DFT results

ordered GeS0.25Se0.75 (space group Pm, no. 6), -1% uniaxial strain along [010] by rev-vdW-DF2 -> distance from S to its farthest first-shell neighbor 2.496 angstrom, average strain perpendicular to the loading direction 0.477 %
Cd6SSe2Te3 (space group Cm, no. 8), -0.75% biaxial strain in the (001) plane by PBE -> distance from S to its farthest first-shell neighbor 2.646 angstrom, strain component in the direction normal to (001) 0.856 %
SnMoS4 (space group Cm, no. 8), -4.5% biaxial strain in the (100) plane by PBE+D3(BJ) -> distance from S to its farthest first-shell neighbor 2.595 angstrom, strain component in the direction normal to (100) 4.877 %
NiCuSe2S2 (space group P2/m, no. 10), +0.5% uniaxial strain along [001] by PBEsol -> distance from S to its farthest first-shell neighbor 2.495 angstrom, average strain perpendicular to the loading direction -0.214 %
ordered Mg0.25Cd0.75S0.5Se0.5 (space group Cm, no. 8), -3% biaxial strain in the (001) plane by PBEsol -> distance from S to its farthest first-shell neighbor 2.556 angstrom, strain component in the direction normal to (001) 3.821 %
marcasite FeS2, -0.8% uniaxial strain along [001] by PBE -> distance from S to its farthest first-shell neighbor 2.263 angstrom, average strain perpendicular to the loading direction 0.178 %
InSbS4 (space group Cmmm), at 4 GPa by PBEsol -> distance from S to its farthest first-shell neighbor 2.610 angstrom, change in cell volume -5.475 %
AgAuS (space group Fddd), -2.4% biaxial strain in the (001) plane by PBEsol -> distance from S to its farthest first-shell neighbor 2.313 angstrom, strain component in the direction normal to (001) 4.590 %
HfW3S4O4 (space group Cmmm, no. 65), +0.75% biaxial strain in the (001) plane by PBE -> distance from S to its farthest first-shell neighbor 2.478 angstrom, strain component in the direction normal to (001) -0.626 %
Pb7S5Te2 (space group C2/m), -0.75% uniaxial strain along [010] by PBEsol -> distance from S to its farthest first-shell neighbor 3.079 angstrom, average strain perpendicular to the loading direction 0.243 %
AuSbS2 (space group C2/m, no. 12), at 1 GPa by PBE -> distance from S to its farthest first-shell neighbor 2.796 angstrom, change in cell volume -2.187 %
bismuthinite (Bi2S3) (space group Pnma, no. 62), -2.4% biaxial strain in the (001) plane by r²SCAN+D3(BJ) -> distance from S to its farthest first-shell neighbor 3.020 angstrom, strain component in the direction normal to (001) 1.780 %
ordered As2Se0.5S0.5 (space group Pc, no. 7), at 2 GPa by r²SCAN+D3(BJ) -> distance from S to its farthest first-shell neighbor 2.230 angstrom, change in cell volume -5.044 %
NiPS3 (space group C2/m, no. 12), +1.2% uniaxial strain along [010] by PBE+D3(BJ) (remark: not the ground state) -> distance from S to its farthest first-shell neighbor 2.051 angstrom, average strain perpendicular to the loading direction -0.263 %
MoReS4 (space group Pm, no. 6), +0.5% uniaxial strain along [100] by r²SCAN+D3(BJ) -> distance from S to its farthest first-shell neighbor 2.454 angstrom, average strain perpendicular to the loading direction -0.128 %
NbMo3S8 (space group Pmm2), +2.4% biaxial strain in the (010) plane by r²SCAN+D3(BJ) -> distance from S to its farthest first-shell neighbor 2.470 angstrom, strain component in the direction normal to (010) -0.758 %